Relaxed structures from a DFT study of Pt at the Σ9 (221)[1-10] symmetric tilt grain boundary in bcc Mo

They can include metastable forms and reference structures, such as a clean host or a free molecule. Learned potentials proposed many of the starting structures, and made any amorphous part.

A periodic cell (143 Mo and 1 Pt atoms), relaxed in r2SCAN with the first 21 atoms held:
144
Lattice="6.6838 6.6838 0 -6.6838 6.6838 0 0 0 25.7116" pbc="T T T"
Mo -2.228 5.874 0.525
Mo 2.228 5.874 0.525
Mo 0 12.558 0.525
Mo 0 4.36 0.55
Mo -2.228 11.044 0.55
Mo 2.228 11.044 0.55
Mo -2.228 2.847 0.97
Mo 2.228 2.847 0.97
Mo 0 9.531 0.97
Mo 0 1.44 1.784
Mo -2.228 8.124 1.784
Mo 2.228 8.124 1.784
Mo -2.228 5.255 23.908
Mo 2.228 5.255 23.908
Mo 0 11.939 23.908
Mo -4.456 6.87 24.622
Mo 0 6.87 24.622
Mo 4.456 6.87 24.622
Mo 0 1.664 24.924
Mo -2.228 8.348 24.924
Mo 2.228 8.348 24.924
Mo -4.455 6.612 2.28
Mo 0 6.612 2.28
Mo 4.455 6.612 2.281
Mo -2.227 5.047 2.84
Mo 2.228 5.048 2.84
Mo 0 11.732 2.84
Mo -2.227 10.283 3.25
Mo 2.227 10.283 3.25
Mo 0.001 3.599 3.254
Mo -4.456 8.803 3.807
Mo 0 8.801 3.807
Mo 4.457 8.803 3.807
Mo 0 0.648 4.368
Mo -2.229 7.332 4.369
Mo 2.228 7.332 4.37
Mo -4.456 5.831 4.878
Mo 0 5.828 4.879
Mo 4.457 5.831 4.878
Mo -2.232 4.338 5.395
Mo 2.231 4.338 5.395
Mo 0 11.019 5.393
Mo 0 2.856 5.926
Mo -2.23 9.538 5.922
Mo 2.231 9.538 5.922
Mo 0 8.049 6.443
Mo -4.46 8.055 6.444
Mo 4.459 8.056 6.444
Mo -2.235 6.56 6.978
Mo 2.236 6.56 6.978
Mo 0 13.251 6.97
Mo -4.466 5.079 7.513
Mo 0.001 5.079 7.505
Mo 4.468 5.08 7.514
Mo -2.24 3.592 8.03
Mo 2.24 3.591 8.03
Mo 0 10.267 8.014
Mo 0.001 2.12 8.533
Mo -2.235 8.789 8.524
Mo 2.235 8.789 8.524
Mo -4.463 7.297 9.095
Mo 0.001 7.263 9.056
Mo 4.463 7.297 9.095
Mo -2.247 5.813 9.6
Mo 2.246 5.813 9.601
Mo 0 12.526 9.594
Mo 0.001 4.342 10.174
Mo -2.179 11.027 10.182
Mo 2.179 11.027 10.182
Mo -2.247 2.862 10.64
Mo 2.248 2.862 10.642
Mo 0 9.466 10.574
Mo 0.001 1.485 11.039
Mo -2.209 8.117 11.042
Mo 2.212 8.119 11.042
Mo -4.455 6.499 11.805
Mo 0.001 6.485 11.767
Mo 4.457 6.503 11.801
Mo -2.256 5.034 12.082
Mo 2.258 5.034 12.082
Pt -0.002 11.551 12.117
Mo 0 0.785 13.327
Mo -2.229 2.327 13.405
Mo 2.227 2.327 13.405
Mo -2.224 7.488 13.372
Mo 2.224 7.487 13.371
Mo 0 8.991 13.358
Mo -0.002 3.828 13.806
Mo -2.227 10.51 13.82
Mo 2.223 10.51 13.822
Mo -2.236 5.239 14.649
Mo 2.233 5.239 14.649
Mo -0.001 11.926 14.657
Mo -4.462 6.748 15.134
Mo 4.461 6.749 15.134
Mo -0.001 6.763 15.133
Mo -0.001 1.618 15.653
Mo -2.225 8.322 15.685
Mo 2.223 8.323 15.684
Mo -2.225 3.073 16.097
Mo 2.224 3.073 16.097
Mo -0.001 9.772 16.105
Mo -4.459 4.561 16.66
Mo -0.001 4.552 16.655
Mo 4.458 4.562 16.661
Mo -2.228 6.029 17.222
Mo 2.224 6.029 17.222
Mo -0.002 12.731 17.24
Mo -4.458 7.535 17.726
Mo 0 7.532 17.731
Mo 4.456 7.535 17.726
Mo -0.002 2.347 18.242
Mo -2.23 9.025 18.243
Mo 2.227 9.026 18.243
Mo -2.229 3.826 18.773
Mo 2.226 3.825 18.773
Mo -0.001 10.512 18.775
Mo -4.456 5.31 19.299
Mo -0.002 5.311 19.295
Mo 4.452 5.309 19.299
Mo -0.001 0.117 19.828
Mo -2.23 6.803 19.831
Mo 2.228 6.802 19.831
Mo -4.455 8.284 20.355
Mo 0 8.284 20.354
Mo 4.455 8.284 20.355
Mo -0.001 3.092 20.865
Mo -2.229 9.779 20.868
Mo 2.227 9.778 20.868
Mo -2.227 4.57 21.389
Mo 2.225 4.57 21.389
Mo -0.001 11.254 21.39
Mo -4.457 6.069 21.934
Mo -0.001 6.068 21.933
Mo 4.455 6.069 21.934
Mo -0.001 0.863 22.448
Mo -2.229 7.545 22.448
Mo 2.227 7.546 22.447
Mo -2.229 2.342 23.007
Mo 2.228 2.343 23.008
Mo -0.001 9.026 23.009
Mo -0.001 3.827 23.496
Mo -2.23 10.511 23.494
Mo 2.228 10.512 23.495

A periodic cell (143 Mo and 1 Pt atoms), relaxed in r2SCAN with the first 21 atoms held:
144
Lattice="6.6838 6.6838 0 -6.6838 6.6838 0 0 0 25.7116" pbc="T T T"
Mo -2.228 5.874 0.525
Mo 2.228 5.874 0.525
Mo 0 12.558 0.525
Mo 0 4.36 0.55
Mo -2.228 11.044 0.55
Mo 2.228 11.044 0.55
Mo -2.228 2.847 0.97
Mo 2.228 2.847 0.97
Mo 0 9.531 0.97
Mo 0 1.44 1.784
Mo -2.228 8.124 1.784
Mo 2.228 8.124 1.784
Mo -2.228 5.255 23.908
Mo 2.228 5.255 23.908
Mo 0 11.939 23.908
Mo -4.456 6.87 24.622
Mo 0 6.87 24.622
Mo 4.456 6.87 24.622
Mo 0 1.664 24.924
Mo -2.228 8.348 24.924
Mo 2.228 8.348 24.924
Mo -4.455 6.613 2.278
Mo 0 6.613 2.277
Mo 4.457 6.612 2.277
Mo -2.228 5.048 2.838
Mo 2.228 5.048 2.838
Mo 0 11.732 2.838
Mo 0 3.6 3.249
Mo -2.227 10.284 3.248
Mo 2.228 10.285 3.246
Mo -4.456 8.803 3.807
Mo 0 8.803 3.807
Mo 4.457 8.803 3.806
Mo 0.001 0.649 4.367
Mo -2.229 7.334 4.367
Mo 2.228 7.334 4.365
Mo -4.456 5.831 4.877
Mo 0.001 5.83 4.877
Mo 4.456 5.831 4.878
Mo -2.229 4.339 5.389
Mo 2.228 4.34 5.39
Mo 0 11.023 5.389
Mo 0 2.856 5.921
Mo -2.227 9.54 5.921
Mo 2.229 9.537 5.925
Mo -4.456 8.06 6.441
Mo -0.002 8.055 6.437
Mo 4.458 8.055 6.437
Mo -2.228 6.564 6.974
Mo 2.228 6.563 6.975
Mo 0.002 13.249 6.974
Mo -4.454 5.089 7.504
Mo 0.002 5.082 7.5
Mo 4.457 5.082 7.5
Mo -2.227 3.593 8.019
Mo 2.228 3.592 8.018
Mo 0.001 10.277 8.018
Mo -0.003 2.113 8.53
Mo -2.224 8.797 8.53
Mo 2.228 8.811 8.502
Mo -4.455 7.298 9.075
Mo -0.003 7.297 9.074
Mo 4.461 7.297 9.074
Mo -2.219 5.822 9.598
Mo 2.228 5.833 9.591
Mo -0.007 12.506 9.597
Mo 0.006 4.35 10.164
Mo -2.231 11.034 10.163
Mo 2.229 11.034 10.168
Mo 2.229 2.845 10.627
Mo -2.238 2.853 10.644
Mo 0.01 9.536 10.644
Mo 0.001 1.432 11.043
Mo -2.225 8.114 11.043
Mo 2.23 8.11 10.979
Mo -4.455 6.498 11.753
Mo 0.045 6.512 11.78
Mo 4.412 6.514 11.779
Mo -2.204 5.036 12.082
Mo 2.231 4.994 12.094
Mo -0.021 11.72 12.081
Mo -0.009 0.804 13.376
Mo -2.178 2.325 13.397
Mo 2.228 2.312 13.403
Pt 2.229 7.448 13.367
Mo -2.218 7.489 13.376
Mo -0.05 9.01 13.397
Mo 0.008 3.829 13.827
Mo -2.239 10.512 13.828
Mo 2.227 10.458 13.847
Mo -2.227 5.232 14.655
Mo 2.225 5.177 14.656
Mo -0.005 11.916 14.654
Mo -4.456 6.741 15.127
Mo 0.051 6.762 15.114
Mo 4.404 6.762 15.114
Mo -0.004 1.619 15.696
Mo -2.226 8.303 15.697
Mo 2.226 8.333 15.721
Mo 2.227 3.048 16.133
Mo -2.234 3.066 16.109
Mo 0.004 9.751 16.109
Mo -4.458 4.561 16.662
Mo -0.003 4.558 16.66
Mo 4.456 4.558 16.66
Mo -2.221 6.028 17.218
Mo 2.226 6.032 17.23
Mo -0.011 12.712 17.217
Mo -4.457 7.526 17.733
Mo 0.003 7.526 17.727
Mo 4.451 7.526 17.726
Mo -0.005 2.336 18.251
Mo -2.226 9.02 18.252
Mo 2.226 9.031 18.274
Mo -2.229 3.823 18.778
Mo 2.227 3.822 18.774
Mo -0.001 10.507 18.779
Mo -4.457 5.311 19.294
Mo -0.005 5.305 19.3
Mo 4.457 5.306 19.3
Mo -0.003 0.116 19.832
Mo -2.227 6.8 19.832
Mo 2.227 6.796 19.832
Mo -4.456 8.281 20.359
Mo -0.002 8.28 20.36
Mo 4.458 8.281 20.36
Mo 0.001 3.092 20.871
Mo -2.231 9.777 20.871
Mo 2.227 9.774 20.87
Mo -2.23 4.568 21.392
Mo 2.227 4.569 21.391
Mo 0 11.251 21.391
Mo -4.457 6.067 21.933
Mo 0 6.067 21.937
Mo 4.455 6.067 21.936
Mo 0 0.86 22.45
Mo -2.23 7.544 22.45
Mo 2.228 7.546 22.448
Mo -2.228 2.342 23.008
Mo 2.227 2.342 23.014
Mo -0.001 9.027 23.009
Mo -0.002 3.827 23.496
Mo -2.229 10.511 23.496
Mo 2.227 10.511 23.497

A periodic cell (143 Mo and 1 Pt atoms), relaxed in r2SCAN with the first 21 atoms held:
144
Lattice="6.6838 6.6838 0 -6.6838 6.6838 0 0 0 25.7116" pbc="T T T"
Mo -2.228 5.874 0.525
Mo 2.228 5.874 0.525
Mo 0 12.558 0.525
Mo 0 4.36 0.55
Mo -2.228 11.044 0.55
Mo 2.228 11.044 0.55
Mo -2.228 2.847 0.97
Mo 2.228 2.847 0.97
Mo 0 9.531 0.97
Mo 0 1.44 1.784
Mo -2.228 8.124 1.784
Mo 2.228 8.124 1.784
Mo -2.228 5.255 23.908
Mo 2.228 5.255 23.908
Mo 0 11.939 23.908
Mo -4.456 6.87 24.622
Mo 0 6.87 24.622
Mo 4.456 6.87 24.622
Mo 0 1.664 24.924
Mo -2.228 8.348 24.924
Mo 2.228 8.348 24.924
Mo -4.455 6.593 2.28
Mo 0.001 6.592 2.273
Mo 4.457 6.592 2.274
Mo -2.229 5.022 2.834
Mo 2.228 5.017 2.832
Mo 0.001 11.706 2.834
Mo -0.002 3.574 3.255
Mo -2.228 10.257 3.255
Mo 2.227 10.258 3.252
Mo -4.456 8.765 3.807
Mo -0.001 8.767 3.804
Mo 4.458 8.768 3.803
Mo -0.001 0.606 4.368
Mo -2.228 7.29 4.369
Mo 2.227 7.289 4.365
Mo -4.456 5.787 4.882
Mo -0.003 5.782 4.876
Mo 4.458 5.782 4.875
Mo -2.233 4.287 5.387
Mo 2.227 4.284 5.386
Mo 0.003 10.972 5.388
Mo -0.003 2.795 5.923
Mo -2.226 9.479 5.923
Mo 2.228 9.49 5.899
Mo -4.457 7.989 6.446
Mo -0.004 7.99 6.439
Mo 4.459 7.99 6.439
Mo -2.222 6.489 6.985
Mo 2.227 6.49 6.958
Mo -0.007 13.174 6.985
Mo -4.456 5.018 7.516
Mo -0.013 5.005 7.495
Mo 4.469 5.004 7.496
Mo -2.232 3.509 8.039
Mo 2.228 3.484 8.006
Mo 0.004 10.193 8.039
Mo 2.228 8.747 8.43
Mo -0.019 2.028 8.527
Mo -2.21 8.712 8.527
Mo -4.456 7.19 9.095
Mo 0.028 7.205 9.088
Mo 4.426 7.205 9.088
Mo 2.227 5.636 9.514
Mo -2.212 5.736 9.613
Mo -0.018 12.42 9.614
Mo -0.006 4.245 10.197
Mo -2.221 10.93 10.199
Mo 2.228 10.908 10.186
Mo 2.227 2.747 10.61
Mo -2.25 2.732 10.673
Mo 0.019 9.416 10.672
Pt 2.226 7.822 10.853
Mo -0.014 1.366 10.996
Mo -2.216 8.051 10.997
Mo -4.453 6.424 11.841
Mo 2.229 4.94 12
Mo -2.245 4.923 12.073
Mo 0.022 11.608 12.073
Mo 0.004 6.326 12.244
Mo 4.457 6.326 12.244
Mo -0.005 0.9 13.346
Mo -2.212 7.585 13.345
Mo 2.233 7.749 13.294
Mo 2.231 2.421 13.423
Mo -2.206 2.482 13.516
Mo -0.013 9.167 13.515
Mo 0.01 3.944 13.867
Mo -2.234 10.629 13.865
Mo 2.231 10.655 13.883
Mo -2.217 5.389 14.634
Mo 2.23 5.423 14.557
Mo -0.008 12.072 14.634
Mo -4.452 6.847 15.143
Mo 0.018 6.863 15.139
Mo 4.443 6.862 15.138
Mo 0.014 1.714 15.694
Mo -2.237 8.399 15.692
Mo 2.23 8.395 15.693
Mo -2.22 3.177 16.121
Mo 2.23 3.179 16.09
Mo -0.003 9.861 16.121
Mo -4.454 4.65 16.676
Mo 0.015 4.653 16.657
Mo 4.444 4.653 16.658
Mo -2.223 6.12 17.226
Mo 2.229 6.119 17.215
Mo -0.003 12.805 17.226
Mo -4.454 7.61 17.741
Mo 0.003 7.613 17.736
Mo 4.456 7.614 17.737
Mo 0.004 2.415 18.252
Mo -2.23 9.099 18.252
Mo 2.229 9.101 18.257
Mo -2.222 3.895 18.783
Mo 2.23 3.893 18.778
Mo -0.004 10.579 18.783
Mo -4.456 5.374 19.303
Mo 0.003 5.371 19.299
Mo 4.454 5.371 19.299
Mo 0.001 0.175 19.838
Mo -2.228 6.858 19.838
Mo 2.229 6.856 19.834
Mo -4.455 8.334 20.361
Mo 0 8.331 20.361
Mo 4.458 8.332 20.361
Mo 0.002 3.138 20.876
Mo -2.228 9.822 20.876
Mo 2.228 9.822 20.874
Mo -2.227 4.607 21.388
Mo 2.228 4.608 21.388
Mo -0.001 11.291 21.388
Mo -4.456 6.098 21.939
Mo 0 6.099 21.939
Mo 4.456 6.099 21.939
Mo 0 0.887 22.451
Mo -2.228 7.57 22.451
Mo 2.228 7.572 22.451
Mo -2.228 2.364 23.012
Mo 2.229 2.362 23.013
Mo 0.001 9.048 23.012
Mo -0.001 3.841 23.495
Mo -2.229 10.525 23.495
Mo 2.228 10.524 23.495

A periodic cell (143 Mo and 1 Pt atoms), relaxed in r2SCAN with the first 21 atoms held:
144
Lattice="6.6838 6.6838 0 -6.6838 6.6838 0 0 0 25.7116" pbc="T T T"
Mo -2.228 5.874 0.525
Mo 2.228 5.874 0.525
Mo 0 12.558 0.525
Mo 0 4.36 0.55
Mo -2.228 11.044 0.55
Mo 2.228 11.044 0.55
Mo -2.228 2.847 0.97
Mo 2.228 2.847 0.97
Mo 0 9.531 0.97
Mo 0 1.44 1.784
Mo -2.228 8.124 1.784
Mo 2.228 8.124 1.784
Mo -2.228 5.255 23.908
Mo 2.228 5.255 23.908
Mo 0 11.939 23.908
Mo -4.456 6.87 24.622
Mo 0 6.87 24.622
Mo 4.456 6.87 24.622
Mo 0 1.664 24.924
Mo -2.228 8.348 24.924
Mo 2.228 8.348 24.924
Mo -4.457 6.632 2.281
Mo -0.001 6.633 2.282
Mo 4.455 6.633 2.28
Mo -2.23 5.075 2.846
Mo 2.229 5.076 2.847
Mo 0 11.76 2.847
Mo 0.001 3.626 3.245
Mo -2.229 10.31 3.246
Mo 2.229 10.309 3.248
Mo -4.457 8.839 3.808
Mo 0 8.838 3.809
Mo 4.457 8.838 3.808
Mo -0.001 0.695 4.366
Mo -2.228 7.377 4.367
Mo 2.227 7.376 4.366
Mo -4.457 5.878 4.883
Mo 0 5.875 4.881
Mo 4.457 5.878 4.882
Mo -2.225 4.391 5.392
Mo 2.225 4.391 5.392
Mo -0.001 11.073 5.389
Mo -0.001 2.912 5.929
Mo -2.23 9.597 5.924
Mo 2.228 9.598 5.924
Mo -4.455 8.121 6.446
Mo -0.001 8.119 6.448
Mo 4.452 8.122 6.446
Mo -2.228 6.633 6.975
Mo 2.227 6.633 6.974
Mo -0.001 13.319 6.979
Mo -4.459 5.15 7.498
Mo 0 5.151 7.502
Mo 4.46 5.151 7.499
Mo -2.229 3.669 8.027
Mo 2.229 3.67 8.027
Mo -0.001 10.356 8.022
Mo -0.001 2.201 8.555
Mo -2.229 8.88 8.557
Mo 2.227 8.879 8.556
Mo -4.454 7.392 9.072
Mo 0 7.388 9.074
Mo 4.453 7.391 9.072
Mo -2.226 5.893 9.58
Mo 2.225 5.893 9.58
Mo 0 12.604 9.575
Mo -2.219 11.119 10.139
Mo 2.218 11.12 10.137
Mo -0.001 4.423 10.165
Mo -2.226 2.954 10.691
Mo 2.223 2.954 10.693
Mo -0.001 9.66 10.693
Mo -0.001 1.518 11.127
Mo -2.216 8.209 11.093
Mo 2.215 8.209 11.092
Mo -4.453 6.648 11.676
Mo -0.001 6.635 11.704
Mo 4.451 6.647 11.677
Mo -2.247 5.136 12.101
Mo 2.243 5.137 12.102
Mo 0 11.837 12.138
Mo -2.228 10.46 12.989
Mo 2.227 10.46 12.99
Mo -2.226 2.294 13.399
Mo 2.225 2.292 13.399
Mo -2.224 7.452 13.425
Mo 2.221 7.454 13.425
Mo -0.001 8.979 13.437
Mo -0.002 0.751 13.462
Mo 0.001 3.794 13.704
Mo -2.257 5.138 14.673
Mo 2.261 5.139 14.673
Pt 0.001 11.603 14.686
Mo -4.489 6.623 15.033
Mo 4.488 6.621 15.031
Mo 0.001 6.636 15.091
Mo 0 1.603 15.726
Mo -2.226 8.242 15.732
Mo 2.225 8.242 15.732
Mo -2.243 2.998 16.116
Mo 2.244 2.998 16.116
Mo 0 9.567 16.221
Mo 0.001 4.489 16.636
Mo -2.184 11.157 16.619
Mo 2.186 11.156 16.618
Mo -2.251 5.96 17.198
Mo 2.251 5.959 17.198
Mo -0.001 12.663 17.209
Mo -4.468 7.457 17.706
Mo 4.468 7.457 17.706
Mo 0 7.424 17.751
Mo 0 2.284 18.248
Mo -2.242 8.95 18.267
Mo 2.241 8.95 18.267
Mo -2.235 3.761 18.764
Mo 2.237 3.761 18.763
Mo 0.001 10.437 18.781
Mo -4.464 5.252 19.28
Mo 0 5.251 19.288
Mo 4.463 5.251 19.28
Mo 0 0.064 19.833
Mo -2.236 6.743 19.826
Mo 2.236 6.743 19.826
Mo -4.462 8.235 20.352
Mo 0 8.23 20.355
Mo 4.463 8.234 20.352
Mo 0 3.053 20.863
Mo -2.231 9.735 20.866
Mo 2.23 9.736 20.866
Mo -2.232 4.53 21.382
Mo 2.232 4.531 21.382
Mo -0.001 11.214 21.383
Mo -4.457 6.038 21.934
Mo 0 6.035 21.933
Mo 4.457 6.037 21.934
Mo 0 0.836 22.442
Mo -2.23 7.518 22.439
Mo 2.23 7.519 22.44
Mo -2.228 2.323 23.008
Mo 2.228 2.324 23.009
Mo 0 9.004 23.009
Mo -0.001 3.814 23.489
Mo -2.227 10.497 23.493
Mo 2.225 10.498 23.494

A periodic cell (144 Mo and 1 Pt atoms), relaxed in r2SCAN with the first 21 atoms held:
145
Lattice="6.6838 6.6838 0 -6.6838 6.6838 0 0 0 25.7116" pbc="T T T"
Mo -2.228 5.874 0.525
Mo 2.228 5.874 0.525
Mo 0 12.558 0.525
Mo 0 4.36 0.55
Mo -2.228 11.044 0.55
Mo 2.228 11.044 0.55
Mo -2.228 2.847 0.97
Mo 2.228 2.847 0.97
Mo 0 9.531 0.97
Mo 0 1.44 1.784
Mo -2.228 8.124 1.784
Mo 2.228 8.124 1.784
Mo -2.228 5.255 23.908
Mo 2.228 5.255 23.908
Mo 0 11.939 23.908
Mo -4.456 6.87 24.622
Mo 0 6.87 24.622
Mo 4.456 6.87 24.622
Mo 0 1.664 24.924
Mo -2.228 8.348 24.924
Mo 2.228 8.348 24.924
Mo -4.456 6.606 2.255
Mo 0.001 6.605 2.256
Mo 4.456 6.607 2.251
Mo -2.228 5.036 2.822
Mo 2.228 5.037 2.823
Mo 0.001 11.72 2.822
Mo -0.002 3.592 3.232
Mo -2.227 10.276 3.225
Mo 2.231 10.276 3.232
Mo -4.457 8.789 3.784
Mo 0.002 8.79 3.783
Mo 4.456 8.789 3.778
Mo 0 0.633 4.338
Mo -2.228 7.316 4.338
Mo 2.228 7.318 4.338
Mo -4.456 5.809 4.845
Mo 0 5.811 4.845
Mo 4.457 5.814 4.841
Mo -2.228 4.321 5.36
Mo 2.222 4.316 5.351
Mo 0.005 10.999 5.351
Mo -0.009 2.833 5.886
Mo -2.228 9.514 5.878
Mo 2.238 9.516 5.886
Mo -4.464 8.027 6.401
Mo 0.008 8.027 6.401
Mo 4.456 8.04 6.404
Mo -2.228 6.529 6.929
Mo 2.227 6.542 6.93
Mo 0.002 13.226 6.931
Mo 4.457 5.077 7.403
Mo -4.463 5.043 7.46
Mo 0.009 5.043 7.46
Mo 2.21 3.55 7.958
Mo -2.227 3.562 7.989
Mo 0.019 10.233 7.959
Mo -2.228 8.752 8.438
Mo -0.004 2.075 8.498
Mo 2.232 8.76 8.497
Mo -4.468 7.248 9.021
Mo 0.013 7.248 9.021
Mo 4.456 7.295 9.033
Mo -2.228 5.712 9.516
Mo 2.22 5.798 9.558
Mo 0.007 12.482 9.558
Mo -2.227 11.06 9.849
Mo 0.02 4.298 10.14
Mo 2.209 10.981 10.138
Mo -2.229 2.802 10.611
Mo 2.221 2.806 10.56
Mo 0.006 9.49 10.56
Mo -2.228 7.827 10.889
Mo 0.022 1.403 11.03
Mo 2.207 8.088 11.031
Mo 4.456 6.466 11.713
Mo -4.432 6.446 11.773
Mo -0.023 6.446 11.775
Mo -2.228 4.971 12.066
Mo 2.222 5.021 12.084
Pt -2.228 10.053 12.13
Mo 0.007 11.706 12.084
Mo -0.017 0.803 13.378
Mo -2.228 2.315 13.411
Mo 2.246 7.488 13.378
Mo -2.228 7.579 13.367
Mo 2.182 2.341 13.489
Mo 0.046 9.026 13.489
Mo -0.007 3.849 13.886
Mo 2.232 10.531 13.886
Mo -2.228 10.682 14.455
Mo -2.228 5.284 14.636
Mo 2.188 5.3 14.734
Mo 0.038 11.985 14.735
Mo -4.447 6.804 15.153
Mo -0.008 6.807 15.153
Mo 4.455 6.826 15.189
Mo -0.011 1.661 15.72
Mo 2.238 8.345 15.72
Mo -2.228 8.338 15.752
Mo -2.229 3.122 16.135
Mo 2.181 3.098 16.195
Mo 0.046 9.782 16.196
Mo -4.438 4.589 16.705
Mo -0.018 4.589 16.706
Mo 4.455 4.626 16.852
Mo -2.229 6.06 17.248
Mo 2.211 6.078 17.285
Mo 0.015 12.762 17.285
Mo -4.456 7.562 17.773
Mo -0.002 7.561 17.773
Mo 4.455 7.585 17.791
Mo -0.017 2.37 18.289
Mo -2.229 9.042 18.311
Mo 2.242 9.054 18.29
Mo 2.213 3.849 18.832
Mo -2.228 3.86 18.814
Mo 0.015 10.532 18.832
Mo -4.453 5.332 19.333
Mo -0.006 5.331 19.333
Mo 4.455 5.341 19.357
Mo 0.004 0.144 19.875
Mo -2.229 6.821 19.867
Mo 2.223 6.828 19.875
Mo -4.458 8.303 20.387
Mo 0.002 8.303 20.388
Mo 4.456 8.307 20.396
Mo -0.006 3.113 20.903
Mo -2.229 9.794 20.91
Mo 2.233 9.798 20.904
Mo -2.229 4.587 21.412
Mo 2.225 4.585 21.418
Mo 0.001 11.269 21.418
Mo -4.455 6.083 21.962
Mo -0.002 6.084 21.962
Mo 4.455 6.087 21.97
Mo 0.001 0.875 22.467
Mo -2.229 7.558 22.465
Mo 2.226 7.559 22.467
Mo -2.228 2.357 23.041
Mo 2.227 2.354 23.035
Mo 0.001 9.038 23.034
Mo -0.002 3.835 23.512
Mo -2.228 10.516 23.514
Mo 2.228 10.518 23.513

A periodic cell (143 Mo and 1 Pt atoms), relaxed in r2SCAN with the first 21 atoms held:
144
Lattice="6.6838 6.6838 0 -6.6838 6.6838 0 0 0 25.7116" pbc="T T T"
Mo -2.228 5.874 0.525
Mo 2.228 5.874 0.525
Mo 0 12.558 0.525
Mo 0 4.36 0.55
Mo -2.228 11.044 0.55
Mo 2.228 11.044 0.55
Mo -2.228 2.847 0.97
Mo 2.228 2.847 0.97
Mo 0 9.531 0.97
Mo 0 1.44 1.784
Mo -2.228 8.124 1.784
Mo 2.228 8.124 1.784
Mo -2.228 5.255 23.908
Mo 2.228 5.255 23.908
Mo 0 11.939 23.908
Mo -4.456 6.87 24.622
Mo 0 6.87 24.622
Mo 4.456 6.87 24.622
Mo 0 1.664 24.924
Mo -2.228 8.348 24.924
Mo 2.228 8.348 24.924
Mo -4.456 6.614 2.28
Mo 0.001 6.615 2.28
Mo 4.456 6.615 2.28
Mo -2.229 5.052 2.841
Mo 2.228 5.053 2.842
Mo 0.001 11.736 2.841
Mo 2.228 10.287 3.249
Mo 0 3.604 3.251
Mo -2.227 10.288 3.251
Mo -4.455 8.811 3.807
Mo 0 8.807 3.809
Mo 4.457 8.807 3.809
Mo 0 0.656 4.368
Mo -2.228 7.34 4.368
Mo 2.228 7.339 4.369
Mo -4.455 5.839 4.884
Mo -0.001 5.836 4.881
Mo 4.458 5.836 4.881
Mo -2.229 4.346 5.392
Mo 2.228 4.348 5.395
Mo 0.001 11.03 5.393
Mo 0.002 2.863 5.927
Mo -2.229 9.547 5.927
Mo 2.229 9.547 5.926
Mo -4.456 8.067 6.434
Mo 0.001 8.064 6.442
Mo 4.455 8.064 6.442
Mo -2.225 6.573 6.982
Mo 2.229 6.567 6.976
Mo -0.002 13.257 6.983
Mo -4.455 5.09 7.508
Mo -0.007 5.095 7.511
Mo 4.466 5.096 7.511
Mo -2.231 3.603 8.026
Mo 2.229 3.606 8.036
Mo 0.005 10.286 8.025
Mo -0.004 2.129 8.538
Mo -2.223 8.814 8.538
Mo 2.229 8.785 8.53
Mo -4.455 7.338 9.038
Mo 0.006 7.304 9.079
Mo 4.451 7.304 9.08
Mo 2.229 5.81 9.603
Mo -2.248 5.851 9.608
Mo 0.022 12.536 9.609
Mo -0.019 4.356 10.185
Mo -2.207 11.04 10.185
Mo 2.23 11.021 10.152
Mo 2.228 2.833 10.673
Mo -2.253 2.879 10.652
Mo 0.025 9.564 10.652
Mo -0.074 1.494 11.037
Mo 2.229 8.124 11.047
Mo -2.151 8.176 11.037
Pt -4.456 6.682 11.747
Mo -0.021 6.474 11.783
Mo 4.481 6.473 11.784
Mo -2.274 5.031 12.089
Mo 2.229 5.038 12.075
Mo 0.05 11.713 12.092
Mo 0.067 0.756 13.359
Mo -2.207 2.293 13.39
Mo 2.228 2.358 13.425
Mo -2.295 7.437 13.359
Mo 2.229 7.482 13.37
Mo -0.023 8.976 13.391
Mo 0.008 3.815 13.811
Mo -2.24 10.499 13.809
Mo 2.225 10.476 13.794
Mo 2.226 5.239 14.648
Mo -2.209 5.189 14.656
Mo -0.022 11.872 14.656
Mo -4.458 6.71 15.089
Mo -0.013 6.742 15.12
Mo 4.467 6.743 15.12
Mo -0.006 1.611 15.67
Mo -2.226 8.296 15.67
Mo 2.226 8.307 15.684
Mo -2.226 3.056 16.107
Mo 2.227 3.058 16.09
Mo -0.005 9.739 16.107
Mo -4.457 4.542 16.654
Mo 0.004 4.541 16.662
Mo 4.449 4.542 16.662
Mo -2.233 6.019 17.216
Mo 2.226 6.016 17.215
Mo 0.001 12.704 17.216
Mo -4.458 7.519 17.72
Mo -0.002 7.518 17.725
Mo 4.456 7.518 17.726
Mo 0 2.329 18.241
Mo -2.231 9.013 18.241
Mo 2.226 9.013 18.243
Mo -2.229 3.812 18.771
Mo 2.226 3.813 18.774
Mo -0.001 10.496 18.771
Mo -4.457 5.298 19.294
Mo -0.002 5.299 19.293
Mo 4.454 5.298 19.293
Mo 0 0.107 19.829
Mo -2.231 6.792 19.828
Mo 2.227 6.793 19.829
Mo -4.456 8.273 20.351
Mo 0 8.275 20.352
Mo 4.456 8.275 20.352
Mo -0.002 3.085 20.867
Mo -2.229 9.769 20.867
Mo 2.227 9.771 20.868
Mo -2.229 4.564 21.387
Mo 2.227 4.562 21.386
Mo -0.001 11.248 21.387
Mo -4.457 6.064 21.933
Mo -0.001 6.063 21.933
Mo 4.454 6.062 21.934
Mo -0.001 0.858 22.446
Mo -2.229 7.542 22.445
Mo 2.227 7.541 22.445
Mo -2.229 2.339 23.01
Mo 2.227 2.34 23.008
Mo -0.001 9.022 23.009
Mo -0.001 3.825 23.494
Mo -2.229 10.509 23.494
Mo 2.226 10.509 23.493
